Relaxed structures from a DFT study of Ge on Si's site at the C core of the basal 30° Shockley partial in SiC (P63mc)

They can include metastable forms and reference structures, such as a clean host or a free molecule. Learned potentials proposed many of the starting structures, and made any amorphous part.

The defect in the dipole's cell (C448GeSi447, charge -2), relaxed in r2SCAN:
896
Lattice="19.1785 -20.1684 -0.681 18.2296 20.1684 0.7312 0 0 12.3107" pbc="T T T"
Si 20.82 -2.2 0.133
C 15.425 -0.333 0.062
C 17.263 -17.957 0.196
Si 20.829 -17.332 0.201
C 20.9 -5.354 0.242
Si 19.106 -4.729 0.228
C 19.059 -2.835 0.158
C 24.434 -2.801 0.186
Si 15.501 -2.22 0.179
Si 26.208 -2.138 0.198
C 15.548 -15.435 0.288
C 20.881 -15.44 0.254
Si 19.11 -14.809 0.263
C 19.138 -12.913 0.293
C 24.499 -12.924 0.319
Si 15.583 -12.289 0.326
Si 20.924 -12.29 0.295
C 15.593 -10.408 0.325
C 20.931 -10.398 0.305
Si 17.369 -9.773 0.303
Si 22.714 -9.764 0.327
C 17.366 -7.882 0.284
C 22.707 -7.862 0.32
Si 15.585 -7.262 0.297
Si 20.919 -7.245 0.285
C 15.572 -5.381 0.266
Si 13.788 -4.76 0.302
Si 24.474 -4.697 0.279
C 13.763 -2.874 0.254
Si 10.275 -2.336 0.338
C 13.804 -12.906 0.366
C 10.257 -10.394 0.429
C 26.287 -10.403 0.388
Si 12.037 -9.775 0.376
C 12.035 -7.9 0.354
Si 10.252 -7.288 0.414
Si 26.285 -7.214 0.395
C 10.25 -5.431 0.414
C 26.281 -5.3 0.361
Si 28.071 -9.771 0.455
C 28.067 -7.856 0.48
Si 8.485 -4.774 0.503
Si 29.895 -4.701 0.546
C 31.672 -5.352 0.6
C 8.489 -2.897 0.551
C 29.939 -2.803 0.606
C 3.208 -2.846 0.67
Si 4.991 -2.22 0.658
Si 31.752 -2.193 0.693
C 5.033 -0.326 0.749
Ge 8.707 0.216 0.688
C 31.877 -0.298 0.84
Si 3.304 0.312 0.779
Si 35.415 0.32 0.843
Si 30.141 0.343 0.913
C 3.412 2.205 0.881
C 8.853 2.18 1.024
C 30.2 2.241 1.028
Si 7.05 2.788 0.955
Si 33.736 2.845 0.965
C 7.084 4.692 1.005
Si 5.302 5.338 0.972
Si 7.112 7.856 1.046
Si 28.479 2.972 1.144
Si 10.699 5.293 1.129
Si 32.015 5.374 1.072
C 10.691 7.214 1.128
C 28.489 4.826 1.165
Si 26.709 5.421 1.242
C 26.707 7.296 1.233
Si 12.473 7.848 1.208
Si 28.487 7.906 1.174
C 12.465 9.753 1.218
Si 24.927 10.402 1.23
C 24.929 12.28 1.227
C 25 2.252 1.317
Si 12.532 2.788 1.344
C 12.503 4.69 1.253
C 23.183 4.753 1.323
Si 16.074 5.345 1.327
Si 21.404 5.372 1.343
C 16.053 7.245 1.285
C 21.385 7.264 1.311
Si 17.827 7.874 1.306
Si 23.154 7.898 1.286
C 17.818 9.764 1.295
C 23.15 9.776 1.268
Si 14.248 10.387 1.264
Si 19.597 10.399 1.295
C 14.253 12.29 1.285
C 19.603 12.291 1.303
Si 12.472 12.92 1.251
Si 17.828 12.914 1.312
Si 23.16 12.91 1.273
C 17.851 14.803 1.344
C 23.17 14.788 1.305
Si 16.081 15.437 1.343
Si 21.41 15.432 1.342
Si 25.075 0.352 1.438
C 14.357 2.191 1.412
C 19.71 2.215 1.428
Si 17.917 2.833 1.426
Si 23.224 2.865 1.372
C 17.867 4.725 1.358
C 16.127 17.332 1.405
Si 17.919 17.963 1.423
C 23.347 -0.298 1.527
Si 19.806 0.319 1.535
C 17.991 19.858 1.503
C 12.747 -0.353 1.624
C 18.061 -0.321 1.575
Si 14.484 0.291 1.569
C 19.923 -17.959 1.726
Si 18.163 -17.329 1.744
C 16.396 -2.845 1.728
C 21.734 -2.824 1.695
Si 18.148 -2.209 1.684
Si 23.502 -2.182 1.689
C 18.21 -15.439 1.797
Si 16.444 -14.805 1.827
Si 21.79 -14.814 1.803
C 21.815 -12.914 1.832
Si 18.25 -12.29 1.837
C 18.259 -10.402 1.842
Si 20.038 -9.768 1.841
C 14.701 -7.889 1.845
C 20.031 -7.872 1.826
Si 18.247 -7.252 1.816
C 18.228 -5.365 1.779
C 23.584 -5.335 1.821
Si 16.439 -4.736 1.79
Si 21.783 -4.719 1.775
C 27.207 -2.722 1.818
Si 12.843 -2.238 1.779
C 16.468 -12.914 1.857
Si 12.923 -12.274 1.916
Si 23.606 -12.296 1.856
C 12.928 -10.399 1.908
C 23.609 -10.396 1.872
Si 14.704 -9.773 1.867
Si 25.394 -9.763 1.918
C 25.388 -7.849 1.923
Si 12.921 -7.27 1.88
Si 23.598 -7.232 1.863
C 12.914 -5.401 1.859
Si 11.137 -4.778 1.925
Si 27.191 -4.656 1.906
C 11.12 -2.913 1.901
Si 9.365 -9.769 1.978
C 9.364 -7.897 1.965
Si 7.592 -7.267 2.025
Si 28.966 -7.227 2.037
C 7.597 -5.398 2.05
C 28.976 -5.319 2.054
Si 5.837 -4.747 2.11
Si 7.641 -2.243 2.139
Si 29.051 -2.161 2.146
Si 32.581 -4.724 2.163
C 5.856 -2.865 2.169
C 32.629 -2.827 2.231
Si 2.347 -2.208 2.224
Si 34.429 -2.202 2.271
C 7.664 -0.373 2.267
C 2.409 -0.313 2.305
Si 0.662 0.318 2.324
Si 5.959 0.292 2.294
Si 27.635 0.55 2.349
C 34.514 -0.307 2.371
Si 32.759 0.328 2.406
Si 4.338 2.824 2.438
C 29.273 -0.295 2.457
C 6.105 2.184 2.455
C 32.841 2.218 2.499
C 4.386 4.719 2.494
Si 9.8 2.725 2.635
Si 31.09 2.861 2.569
C 9.797 4.656 2.638
C 31.123 4.749 2.617
Si 8.005 5.304 2.569
C 8.007 7.223 2.591
C 27.62 2.368 2.707
Si 29.369 5.419 2.696
C 29.376 7.294 2.705
Si 9.793 7.845 2.659
C 9.787 9.755 2.683
Si 11.569 10.389 2.749
Si 25.852 2.918 2.826
C 25.827 4.79 2.799
Si 13.391 5.323 2.802
Si 24.054 5.398 2.846
C 13.375 7.231 2.763
C 24.043 7.282 2.822
Si 15.153 7.862 2.812
Si 20.493 7.884 2.847
Si 25.818 7.906 2.779
C 15.144 9.758 2.809
C 20.486 9.77 2.832
C 25.816 9.777 2.761
Si 16.925 10.392 2.831
Si 22.263 10.404 2.812
C 11.569 12.299 2.775
C 16.931 12.29 2.846
C 22.268 12.29 2.816
Si 15.153 12.913 2.834
Si 20.497 12.916 2.843
C 11.637 2.165 2.877
C 22.359 2.229 2.93
Si 15.234 2.817 2.949
C 15.191 4.712 2.868
C 20.529 4.736 2.894
Si 18.744 5.359 2.89
C 18.722 7.254 2.851
C 15.177 14.806 2.866
C 20.515 14.801 2.876
Si 18.75 15.436 2.893
C 26.056 -0.248 2.991
Si 22.448 0.335 3.046
C 17.041 2.205 2.974
Si 20.577 2.847 2.952
C 18.79 17.329 2.952
C 15.395 -0.33 3.135
C 20.705 -0.312 3.091
Si 11.789 0.258 3.141
Si 17.14 0.308 3.092
C 19.054 -2.835 3.236
Si 20.815 -2.2 3.212
C 17.264 -17.957 3.273
Si 20.833 -17.334 3.278
C 20.882 -15.441 3.331
Si 19.111 -14.81 3.341
C 15.562 -5.374 3.343
C 20.898 -5.354 3.321
Si 19.104 -4.728 3.306
C 13.736 -2.858 3.328
C 24.451 -2.788 3.262
Si 15.48 -2.217 3.255
Si 26.237 -2.119 3.282
C 10.202 -0.48 3.278
C 15.549 -15.435 3.365
C 13.805 -12.905 3.443
C 19.138 -12.914 3.371
C 24.498 -12.924 3.396
Si 15.583 -12.287 3.403
Si 20.924 -12.291 3.372
C 15.592 -10.404 3.402
C 20.931 -10.398 3.383
Si 17.367 -9.77 3.38
Si 22.713 -9.765 3.404
C 12.034 -7.891 3.432
C 17.362 -7.879 3.361
C 22.706 -7.863 3.397
Si 15.58 -7.256 3.374
Si 20.918 -7.245 3.363
C 26.284 -5.301 3.437
Si 13.776 -4.745 3.38
Si 24.48 -4.691 3.357
C 10.257 -10.389 3.507
C 26.287 -10.403 3.466
Si 12.036 -9.768 3.453
Si 28.071 -9.771 3.532
Si 10.256 -7.268 3.489
Si 26.286 -7.214 3.471
C 10.255 -5.403 3.489
Si 10.236 -2.252 3.465
C 28.067 -7.856 3.557
Si 8.486 -4.768 3.584
Si 29.893 -4.702 3.629
C 8.482 -2.908 3.641
C 31.671 -5.352 3.678
C 3.217 -2.844 3.747
C 29.934 -2.805 3.696
Si 5.004 -2.216 3.732
Si 31.747 -2.189 3.778
C 5.058 -0.324 3.824
Si 8.665 0.234 3.803
C 31.856 -0.295 3.937
Si 3.32 0.312 3.855
Si 35.418 0.32 3.92
Si 30.1 0.351 4.008
C 3.418 2.204 3.957
Si 7.05 2.785 4.031
Si 33.736 2.845 4.042
Si 5.303 5.337 4.049
C 8.827 2.132 4.095
C 30.203 2.239 4.112
C 7.082 4.691 4.082
Si 32.016 5.375 4.149
Si 7.112 7.856 4.124
Si 28.473 2.928 4.231
C 28.485 4.802 4.246
Si 10.698 5.292 4.208
C 10.691 7.214 4.207
C 12.502 4.69 4.335
Si 26.711 5.417 4.32
C 26.709 7.295 4.311
Si 12.472 7.848 4.287
Si 28.487 7.91 4.252
C 12.465 9.753 4.297
C 23.151 9.777 4.346
Si 14.248 10.387 4.342
Si 24.928 10.406 4.307
C 24.93 12.284 4.303
Si 12.472 12.92 4.329
C 25 2.261 4.39
Si 12.527 2.783 4.424
Si 23.225 2.866 4.447
C 17.866 4.724 4.436
C 23.183 4.754 4.4
Si 16.073 5.343 4.406
Si 21.404 5.373 4.42
C 16.052 7.244 4.363
C 21.385 7.265 4.388
Si 17.826 7.873 4.383
Si 23.154 7.899 4.363
C 17.818 9.764 4.372
Si 19.597 10.399 4.373
C 14.253 12.29 4.363
C 19.603 12.291 4.381
Si 17.828 12.914 4.39
Si 23.161 12.914 4.35
C 17.851 14.803 4.422
C 23.175 14.793 4.382
Si 16.081 15.436 4.42
Si 21.414 15.434 4.419
Si 25.114 0.369 4.498
C 14.355 2.192 4.494
C 19.708 2.215 4.506
Si 17.914 2.832 4.504
C 16.129 17.332 4.482
Si 17.92 17.963 4.501
C 18.049 -0.321 4.649
C 23.367 -0.29 4.586
Si 19.798 0.318 4.611
C 17.994 19.858 4.581
C 12.752 -0.343 4.731
Si 14.473 0.292 4.662
C 19.926 -17.96 4.803
Si 18.164 -17.33 4.821
C 16.386 -2.843 4.803
C 21.738 -2.821 4.768
Si 18.141 -2.209 4.759
Si 23.507 -2.175 4.761
C 18.211 -15.44 4.875
Si 16.444 -14.806 4.904
Si 21.79 -14.815 4.88
C 16.468 -12.913 4.934
C 21.815 -12.914 4.91
Si 18.25 -12.29 4.914
Si 23.606 -12.296 4.933
C 18.258 -10.402 4.919
C 23.609 -10.396 4.95
Si 14.703 -9.77 4.944
Si 20.037 -9.768 4.918
C 14.699 -7.886 4.923
C 20.03 -7.872 4.903
Si 18.245 -7.251 4.894
Si 23.598 -7.232 4.939
C 12.909 -5.393 4.939
C 18.224 -5.364 4.856
C 23.585 -5.336 4.895
Si 16.434 -4.734 4.866
Si 21.785 -4.717 4.851
C 27.198 -2.733 4.899
Si 12.827 -2.223 4.87
Si 12.923 -12.272 4.992
C 12.928 -10.397 4.984
Si 25.394 -9.762 4.995
C 9.367 -7.888 5.04
C 25.389 -7.848 5
Si 12.918 -7.263 4.958
Si 11.131 -4.758 5.016
Si 27.189 -4.66 4.984
C 11.104 -2.9 5.017
Si 9.367 -9.763 5.054
Si 7.592 -7.265 5.103
Si 28.965 -7.229 5.115
C 7.598 -5.398 5.13
C 28.973 -5.323 5.132
Si 5.841 -4.743 5.189
Si 32.583 -4.726 5.24
Si 7.648 -2.229 5.213
Si 29.021 -2.15 5.225
C 5.862 -2.859 5.251
C 32.634 -2.83 5.307
Si 2.353 -2.207 5.301
Si 34.432 -2.202 5.347
C 7.698 -0.348 5.325
C 2.42 -0.313 5.382
C 34.521 -0.307 5.445
Si 0.667 0.317 5.402
Si 5.983 0.292 5.375
C 29.16 -0.264 5.518
Si 32.771 0.33 5.474
C 6.104 2.187 5.534
Si 4.339 2.823 5.516
C 32.845 2.22 5.576
Si 31.094 2.863 5.643
C 4.386 4.719 5.572
Si 8.002 5.303 5.645
Si 9.785 2.713 5.704
C 9.792 4.649 5.712
C 31.124 4.75 5.693
C 8.006 7.222 5.668
Si 9.793 7.844 5.736
C 27.591 2.372 5.78
Si 29.37 5.422 5.765
C 13.375 7.228 5.843
C 29.377 7.296 5.779
C 9.786 9.755 5.762
C 25.817 9.78 5.837
Si 11.569 10.388 5.826
Si 25.837 2.929 5.9
C 15.191 4.711 5.948
C 25.822 4.798 5.878
Si 13.389 5.319 5.882
Si 24.051 5.402 5.923
C 18.723 7.255 5.928
C 24.043 7.285 5.9
Si 15.152 7.861 5.89
Si 20.494 7.885 5.925
Si 25.818 7.908 5.855
C 15.144 9.757 5.887
C 20.487 9.77 5.91
Si 16.925 10.392 5.909
Si 22.263 10.405 5.89
C 11.569 12.299 5.853
C 16.931 12.289 5.923
C 22.268 12.292 5.892
Si 15.153 12.912 5.911
Si 20.497 12.917 5.92
C 15.178 14.805 5.943
C 25.949 -0.286 6.047
C 11.624 2.155 5.956
C 22.364 2.229 6.007
Si 15.232 2.815 6.028
Si 20.58 2.846 6.028
C 20.53 4.735 5.97
Si 18.745 5.359 5.967
C 20.517 14.802 5.953
Si 18.751 15.436 5.97
C 18.793 17.33 6.029
Si 22.459 0.335 6.113
Si 27.59 0.554 6.143
C 17.04 2.205 6.054
C 15.398 -0.332 6.221
C 20.713 -0.312 6.162
Si 17.141 0.308 6.173
C 19.057 -2.835 6.309
C 24.434 -2.801 6.34
Si 15.48 -2.218 6.335
Si 20.818 -2.2 6.286
Si 11.785 0.252 6.259
C 17.264 -17.958 6.351
Si 20.834 -17.335 6.356
C 15.548 -15.436 6.443
C 20.883 -15.442 6.409
Si 19.112 -14.81 6.418
C 19.138 -12.914 6.448
Si 20.924 -12.291 6.45
C 17.362 -7.88 6.438
Si 20.918 -7.244 6.44
C 15.562 -5.375 6.421
C 20.899 -5.354 6.397
Si 19.105 -4.729 6.382
Si 24.474 -4.698 6.434
C 13.736 -2.861 6.411
Si 26.209 -2.138 6.353
C 13.804 -12.905 6.52
C 24.497 -12.924 6.474
Si 15.583 -12.287 6.48
C 15.592 -10.404 6.478
C 20.931 -10.398 6.46
C 26.287 -10.404 6.544
Si 12.036 -9.769 6.53
Si 17.367 -9.771 6.458
Si 22.714 -9.764 6.482
C 12.034 -7.891 6.509
C 22.707 -7.862 6.475
Si 15.58 -7.256 6.452
C 26.281 -5.3 6.516
Si 13.775 -4.746 6.458
C 10.257 -10.391 6.582
Si 28.07 -9.771 6.61
C 28.066 -7.856 6.636
Si 10.255 -7.268 6.568
Si 26.285 -7.214 6.55
C 10.254 -5.402 6.575
Si 10.241 -2.249 6.61
Si 8.485 -4.766 6.663
Si 29.895 -4.701 6.701
C 8.481 -2.903 6.725
C 10.242 -0.468 6.712
C 31.672 -5.352 6.755
C 3.219 -2.843 6.826
C 29.938 -2.803 6.761
Si 5.008 -2.216 6.811
Si 31.752 -2.193 6.848
C 5.076 -0.324 6.906
Si 8.657 0.25 6.894
Si 3.33 0.311 6.934
C 31.876 -0.298 6.995
Si 35.416 0.32 6.998
C 3.42 2.203 7.035
Si 30.14 0.343 7.068
Si 7.042 2.792 7.107
Si 33.736 2.845 7.12
Si 5.3 5.338 7.127
C 8.813 2.143 7.175
C 30.2 2.241 7.183
C 7.079 4.694 7.161
Si 32.015 5.375 7.226
Si 7.111 7.856 7.201
Si 28.479 2.972 7.299
C 28.489 4.826 7.32
Si 10.695 5.285 7.282
C 10.69 7.209 7.284
Si 28.487 7.907 7.328
C 12.499 4.679 7.415
Si 26.709 5.422 7.397
C 16.054 7.245 7.44
C 26.708 7.297 7.388
Si 12.472 7.846 7.364
Si 23.154 7.899 7.441
C 12.464 9.752 7.374
C 17.818 9.764 7.45
C 23.15 9.776 7.423
Si 14.248 10.386 7.419
Si 19.597 10.399 7.45
Si 24.928 10.404 7.384
C 14.253 12.289 7.44
C 24.929 12.282 7.379
Si 12.472 12.92 7.406
Si 23.162 12.915 7.427
C 25 2.252 7.471
Si 12.518 2.767 7.501
Si 23.225 2.865 7.527
C 17.868 4.725 7.513
C 23.184 4.753 7.478
Si 16.076 5.345 7.482
Si 21.404 5.373 7.498
C 21.385 7.264 7.466
Si 17.827 7.874 7.461
C 19.603 12.292 7.458
Si 17.828 12.914 7.467
C 17.851 14.804 7.499
C 23.176 14.794 7.459
Si 16.081 15.437 7.498
Si 21.414 15.435 7.496
Si 25.074 0.352 7.592
C 14.351 2.185 7.575
C 19.712 2.215 7.581
Si 17.919 2.834 7.579
C 16.128 17.332 7.559
Si 17.92 17.963 7.577
C 18.066 -0.322 7.721
C 23.346 -0.298 7.681
Si 19.809 0.319 7.685
C 17.992 19.858 7.657
C 21.734 -2.824 7.848
Si 18.149 -2.21 7.833
Si 23.502 -2.182 7.844
C 12.76 -0.364 7.845
Si 14.486 0.284 7.753
C 19.925 -17.959 7.88
Si 18.164 -17.33 7.898
C 18.228 -5.366 7.932
Si 16.44 -4.738 7.942
Si 21.783 -4.719 7.93
C 16.398 -2.848 7.875
C 18.211 -15.44 7.952
Si 16.444 -14.806 7.981
Si 21.789 -14.815 7.958
C 16.469 -12.914 8.011
C 21.815 -12.915 7.988
Si 18.25 -12.29 7.991
Si 23.605 -12.296 8.011
C 18.259 -10.403 7.995
C 23.609 -10.396 8.028
Si 14.704 -9.773 8.022
Si 20.038 -9.768 7.995
C 14.701 -7.889 8.001
C 20.032 -7.873 7.98
Si 12.92 -7.27 8.036
Si 18.247 -7.252 7.97
Si 23.598 -7.232 8.018
C 12.912 -5.4 8.018
C 23.584 -5.335 7.975
C 27.207 -2.722 7.973
Si 12.844 -2.238 7.96
Si 12.923 -12.274 8.069
C 12.928 -10.4 8.06
Si 9.365 -9.77 8.129
Si 25.394 -9.763 8.073
C 9.363 -7.899 8.113
C 25.388 -7.849 8.078
Si 11.133 -4.776 8.108
Si 27.191 -4.656 8.061
C 11.111 -2.908 8.138
Si 7.591 -7.271 8.179
Si 28.966 -7.227 8.192
C 7.595 -5.404 8.206
C 28.975 -5.319 8.209
Si 5.839 -4.746 8.268
Si 32.581 -4.724 8.318
C 5.861 -2.859 8.333
Si 7.649 -2.243 8.293
Si 29.051 -2.161 8.302
C 32.629 -2.827 8.386
Si 2.348 -2.208 8.376
Si 34.429 -2.202 8.425
C 7.724 -0.355 8.419
C 2.412 -0.313 8.453
C 34.514 -0.307 8.525
Si 0.664 0.318 8.475
Si 5.985 0.289 8.467
Si 27.635 0.55 8.504
C 29.273 -0.295 8.613
Si 32.758 0.328 8.561
C 6.105 2.183 8.616
Si 4.337 2.822 8.596
C 32.841 2.218 8.654
Si 31.09 2.861 8.724
C 4.386 4.718 8.65
Si 8 5.304 8.722
C 8.007 7.222 8.746
Si 9.772 2.714 8.779
C 9.79 4.646 8.791
C 31.123 4.749 8.771
Si 9.793 7.844 8.812
C 9.787 9.755 8.838
C 27.62 2.368 8.862
Si 29.368 5.419 8.851
C 13.376 7.228 8.918
C 29.376 7.294 8.859
Si 25.817 7.906 8.934
C 25.815 9.777 8.915
Si 11.569 10.389 8.904
C 11.569 12.299 8.93
C 11.604 2.125 9.041
Si 25.852 2.918 8.981
C 15.195 4.712 9.022
C 20.53 4.736 9.048
C 25.827 4.79 8.954
Si 13.393 5.319 8.954
Si 18.745 5.359 9.044
Si 24.054 5.398 9.001
C 18.723 7.255 9.006
C 24.043 7.282 8.977
Si 15.153 7.861 8.967
Si 20.494 7.884 9.002
C 15.144 9.757 8.964
C 20.487 9.77 8.987
Si 16.925 10.392 8.986
Si 22.263 10.405 8.967
C 16.931 12.29 9.001
C 22.268 12.291 8.969
Si 15.153 12.913 8.989
Si 20.497 12.916 8.997
C 15.177 14.806 9.021
C 20.516 14.801 9.029
Si 18.75 15.436 9.047
C 26.056 -0.248 9.146
C 17.049 2.206 9.129
C 22.361 2.229 9.085
Si 15.241 2.817 9.099
Si 20.579 2.847 9.106
C 18.791 17.329 9.105
C 20.707 -0.312 9.244
Si 17.168 0.309 9.243
Si 22.449 0.335 9.2
C 15.444 -0.337 9.286
C 17.263 -17.957 9.428
Si 20.831 -17.333 9.434
C 19.057 -2.836 9.388
C 24.45 -2.788 9.417
Si 15.504 -2.223 9.408
Si 20.817 -2.2 9.365
Si 26.236 -2.119 9.437
Si 11.773 0.22 9.379
C 15.549 -15.435 9.52
C 20.881 -15.441 9.487
Si 19.11 -14.809 9.496
C 19.138 -12.914 9.526
Si 20.924 -12.291 9.527
C 20.931 -10.399 9.537
Si 17.369 -9.773 9.535
C 17.366 -7.883 9.516
Si 15.585 -7.263 9.529
Si 20.919 -7.245 9.518
C 15.573 -5.383 9.498
C 20.899 -5.355 9.475
Si 13.79 -4.763 9.534
Si 19.106 -4.729 9.46
Si 24.48 -4.691 9.512
C 13.768 -2.88 9.481
C 13.805 -12.906 9.597
C 24.497 -12.923 9.552
Si 15.584 -12.289 9.557
C 15.593 -10.408 9.555
C 26.287 -10.403 9.621
Si 12.037 -9.776 9.607
Si 22.713 -9.765 9.56
C 12.036 -7.901 9.587
C 22.706 -7.863 9.553
Si 10.252 -7.293 9.642
Si 26.285 -7.214 9.627
C 10.248 -5.437 9.649
C 26.283 -5.3 9.592
C 10.256 -10.393 9.66
Si 28.071 -9.771 9.687
C 28.067 -7.856 9.712
Si 8.481 -4.791 9.741
Si 10.242 -2.334 9.737
C 31.672 -5.352 9.833
Si 29.893 -4.702 9.784
C 8.475 -2.925 9.806
C 3.209 -2.846 9.901
C 29.934 -2.805 9.852
Si 4.992 -2.218 9.888
Si 31.747 -2.189 9.933
C 5.042 -0.325 9.974
Si 8.582 0.243 10.012
Si 3.309 0.312 10.005
C 31.857 -0.295 10.092
Si 35.418 0.32 10.074
C 3.415 2.205 10.114
Si 30.1 0.351 10.163
Si 7.035 2.793 10.191
Si 33.736 2.845 10.196
C 7.08 4.694 10.24
Si 5.299 5.339 10.205
C 10.22 -0.528 10.305
C 8.811 2.131 10.258
C 30.203 2.239 10.267
Si 32.016 5.374 10.303
Si 7.112 7.856 10.279
Si 28.473 2.928 10.386
C 28.485 4.802 10.401
Si 10.7 5.292 10.355
C 10.692 7.213 10.36
Si 12.473 7.848 10.44
Si 28.486 7.908 10.406
C 25 2.261 10.546
C 12.504 4.682 10.483
Si 26.711 5.416 10.475
C 16.054 7.245 10.518
C 21.384 7.264 10.543
C 26.708 7.293 10.466
Si 17.827 7.874 10.538
Si 23.154 7.898 10.518
C 12.465 9.753 10.451
C 17.818 9.764 10.527
C 23.15 9.776 10.5
Si 14.248 10.387 10.497
Si 19.597 10.399 10.527
Si 24.927 10.403 10.462
C 14.253 12.29 10.518
C 19.603 12.291 10.536
C 24.929 12.281 10.458
Si 12.472 12.92 10.484
Si 17.828 12.914 10.544
Si 23.16 12.911 10.504
C 23.171 14.79 10.535
C 14.365 2.187 10.643
Si 12.533 2.776 10.568
Si 23.225 2.866 10.602
C 17.868 4.725 10.591
C 23.183 4.753 10.555
Si 16.076 5.345 10.559
Si 21.404 5.373 10.575
C 17.851 14.803 10.576
Si 16.081 15.436 10.575
Si 21.41 15.432 10.573
C 16.128 17.332 10.636
C 23.366 -0.289 10.742
Si 25.114 0.369 10.654
C 19.713 2.215 10.661
Si 17.92 2.834 10.658
Si 17.919 17.963 10.654
C 17.993 19.858 10.732
C 18.067 -0.321 10.806
Si 14.544 0.288 10.796
Si 19.809 0.319 10.768
C 21.737 -2.821 10.924
Si 18.152 -2.21 10.915
Si 23.506 -2.175 10.917
C 12.857 -0.373 10.861
C 19.922 -17.959 10.959
Si 18.162 -17.33 10.976
C 18.21 -15.44 11.03
Si 21.788 -14.813 11.036
Si 18.248 -7.253 11.049
C 18.23 -5.367 11.011
C 23.584 -5.336 11.05
Si 16.443 -4.739 11.021
Si 21.785 -4.717 11.007
C 16.402 -2.848 10.958
Si 12.879 -2.266 11.018
Si 16.443 -14.806 11.06
C 16.468 -12.914 11.089
C 21.814 -12.913 11.065
Si 12.923 -12.275 11.147
Si 18.25 -12.29 11.07
Si 23.605 -12.296 11.089
C 12.929 -10.401 11.139
C 18.259 -10.403 11.074
C 23.609 -10.396 11.106
Si 14.708 -9.779 11.1
Si 20.038 -9.769 11.073
C 14.71 -7.9 11.078
C 20.032 -7.873 11.059
Si 12.932 -7.29 11.113
Si 23.598 -7.232 11.094
C 12.935 -5.431 11.093
Si 27.189 -4.66 11.139
C 27.198 -2.732 11.054
Si 9.364 -9.773 11.209
Si 25.394 -9.762 11.15
C 9.363 -7.902 11.196
C 25.389 -7.848 11.156
Si 11.158 -4.846 11.167
C 11.176 -3.027 11.163
Si 7.59 -7.273 11.26
Si 28.965 -7.228 11.27
C 7.591 -5.405 11.286
C 28.973 -5.323 11.288
Si 5.83 -4.754 11.345
Si 32.583 -4.726 11.395
C 5.838 -2.874 11.407
Si 7.607 -2.254 11.361
Si 29.022 -2.15 11.381
C 7.595 -0.379 11.445
C 32.634 -2.83 11.462
Si 2.346 -2.208 11.455
Si 34.432 -2.203 11.502
C 2.408 -0.313 11.533
Si 5.924 0.295 11.539
C 34.522 -0.307 11.6
Si 0.66 0.318 11.555
Si 32.771 0.33 11.63
C 29.16 -0.264 11.674
C 6.097 2.186 11.695
C 32.845 2.22 11.731
Si 4.332 2.827 11.675
C 4.384 4.721 11.728
Si 31.094 2.863 11.798
C 31.124 4.75 11.848
Si 8.004 5.305 11.8
C 8.008 7.223 11.823
C 27.591 2.372 11.935
Si 9.8 2.735 11.853
C 9.8 4.657 11.863
Si 29.37 5.421 11.92
C 29.376 7.295 11.934
Si 9.794 7.844 11.89
C 9.787 9.755 11.916
C 10.299 -0.559 12.01
C 25.822 4.797 12.034
Si 13.392 5.321 12.031
C 13.376 7.229 11.994
Si 15.153 7.861 12.045
Si 25.817 7.905 12.011
C 15.144 9.758 12.042
C 25.815 9.776 11.993
Si 11.569 10.389 11.981
Si 22.263 10.404 12.045
C 11.569 12.299 12.008
C 22.268 12.29 12.047
C 11.645 2.148 12.105
Si 25.837 2.929 12.056
C 15.193 4.712 12.1
C 20.53 4.736 12.127
Si 18.745 5.359 12.123
Si 24.05 5.401 12.079
C 18.722 7.254 12.084
C 24.041 7.283 12.055
Si 20.493 7.884 12.08
C 20.486 9.77 12.065
Si 16.925 10.392 12.064
C 16.932 12.289 12.078
Si 15.153 12.913 12.067
Si 20.497 12.916 12.076
C 15.178 14.805 12.098
C 20.515 14.801 12.108
Si 18.749 15.436 12.125
C 25.949 -0.286 12.203
C 17.046 2.206 12.207
C 22.364 2.23 12.163
Si 15.239 2.818 12.178
Si 20.58 2.846 12.185
C 18.788 17.329 12.184
C 20.715 -0.312 12.322
Si 11.9 0.25 12.326
Si 17.159 0.309 12.329
Si 22.46 0.335 12.27
Si 27.59 0.554 12.299
